Simulation summary

Hg3S2Te (space group #9) by MS-PBEl (remark: doubtful: it includes the strain energy of another functional's geometry) -> energy of formation -0.1 eV/atom
MgCu2In, (110) film, about 11 Å thick, with Ag for the outermost Cu by r2SCAN meta-GGA -> density of states within about 0.2 eV of the Fermi level 0.280 states/eV per atom
Co4Pt4Ni (space group #139), (100) surface, t_film = 7.9 Å by GGA-PBEsol -> density of states within about 0.2 eV of the Fermi level 1.173 states/eV per atom, spin polarisation near the Fermi level -52.47 %, largest spin moment on one atom 2.030 μB
VTaMo2O10 (space group #99), Nb_Mo, sublattice concentration 1/4 by GGA-PBEsol -> density of states within about 0.4 eV of the Fermi level 0.216 states/eV per atom, spin polarisation near the Fermi level 0.90 %, net spin moment of the cell 1.567 μB, largest spin moment on one atom 0.503 μB
Mn5Al (space group #65), neutral V_Mn (site 2 of 3), periodic cell with 36 atoms by GGA-PBEsol (remark: doubtful) -> mean outward shift of the defect site's first shell of neighbours -0.091 Å, largest shift of a host atom 0.186 Å
MnFe2Si (space group Fm-3m), Zn substituting for Fe, 1 in 16 by r2SCAN meta-GGA (remark: doubtful) -> density of states within about 0.4 eV of the Fermi level 0.655 states/eV per atom, spin polarisation near the Fermi level 77.67 %, net spin moment of the cell 24 μB, largest spin moment on one atom 2.889 μB
ordered Cr3Sn0.25Si0.75 (space group #202) by GGA-PBEsol -> volume 12 Å³/atom
Ti2IrSi2 (space group #127) by DFT-LDA (remark: doubtful: it includes the strain energy of another functional's geometry) -> energy of formation -1.0 eV/atom
KYIn2I6 (space group #146), neutral Y_In (site 1 of 2), relative to the pure elements, supercell of 30 atoms by WC (remark: doubtful: it includes the strain energy of another functional's geometry) -> defect formation energy 0.3 eV
Ta16CaPd15 (space group #107) by BEEF-vdW -> density of states within about 0.4 eV of the Fermi level 0.762 states/eV per atom
Ti4WCo3 (space group P4/mmm), (110) surface, 10.7 Å film by r²SCAN+rVV10 -> work function 4.4 eV
Ti23PbAu8 (space group I-4m2) by r2SCAN meta-GGA -> lattice constant a 10.20 Å, lattice constant c 10.29 Å
ordered TiIn0.5Al0.5 (space group #123) by HSE06 hybrid DFT -> elastic constant C33 190.1 GPa, elastic constant C44 97.01 GPa, Poisson's ratio (Hill average) 0.229, longitudinal speed of sound in a polycrystal 6.175 km/s, transverse speed of sound in a polycrystal 3.661 km/s, elastic Debye temperature 465.8 K
Cu4Zn2SnGeSeS3Te4 (space group #8) by GGA-PBEsol -> energy of formation -0.3 eV/atom
B6PAs3Sb2 (space group #156), neutral V_As (site 3 of 3), periodic cell with 48 atoms by DFT-LDA -> theoretical gap between filled and empty levels 0.000 eV
YRu2Ga2B (space group P4/mmm), neutral Ga vacancy, 24-atom cell by OFR2 -> density of states within about 0.4 eV of the Fermi level 0.441 states/eV per atom
M'-YTaO4 (space group #13), Ca_Ta, sublattice concentration 1/4 by r²SCAN+D3(BJ)-ATM -> net spin moment of the cell 3 μB, largest spin moment on one atom 0.756 μB
TiSn3S8 (space group #166), neutral Sn_i, periodic cell with 24 atoms by HSEsol (remark: doubtful: the moment doesn't fit the electron count, so bands are partly filled on this k-mesh) -> theoretical gap between filled and empty levels 0.000 eV, net spin moment of the cell 1 μB, largest spin moment on one atom 0.565 μB
Ti4C3Bi (space group #166), (11-20) surface, t_film = 7.9 Å by HSE12 (remark: doubtful: it includes the strain energy of another functional's geometry) -> surface energy 2.4 J/m2
AgIn5, (110) film, about 9 Å thick by r2SCAN meta-GGA -> work function 4.0 eV
Ca2AlO4 (space group #139) by mBEEF -> density of states within about 0.4 eV of the Fermi level 0.743 states/eV per atom
YZrN2 (space group #123), (110) surface, t_film = 7.0 Å by WC -> density of states within about 0.2 eV of the Fermi level 0.161 states/eV per atom
Nb3VO10 (space group #1) by LC-ωPBE (remark: doubtful: it includes the strain energy of another functional's geometry) -> energy of mixing from Nb2O5 and V2O5 in the C2/m structure 29.16 meV/atom
La2Pd3AuAs4 (space group #115), neutral O_i, periodic cell with 30 atoms by HSE12s -> density of states within about 0.4 eV of the Fermi level 0.264 states/eV per atom